1. Sn2OBr2 (C2/m): r2SCAN+rVV10 valence-band separation Ev1 − Ev2 0.29 eV
2. Bi2 S9 Y4 (P-3c1): r2SCAN+rVV10 valence-band separation Ev1 − Ev2 0.06 eV
3. B1 O4 V1 (I-4): r2SCAN valence-band separation Ev1 − Ev2 0.00 eV
4. C8H12N2O4S2Zn (P21): r2SCAN+rVV10 valence-band separation Ev1 − Ev2 0.00 eV
5. Au1 Ba1 La1 S3 (Cmcm): r2SCAN+rVV10 valence-band separation Ev1 − Ev2 0.07 eV
6. Na3 Nd1 Te6 Tm2 (C2/m): r2SCAN+rVV10 valence-band separation Ev1 − Ev2 0.00 eV
7. Cs1 In3 O5 (Pnma): r2SCAN valence-band separation Ev1 − Ev2 0.00 eV
8. Ho2 N4 Tb1 Tm1 (P2/m): r2SCAN valence-band separation Ev1 − Ev2 0.00 eV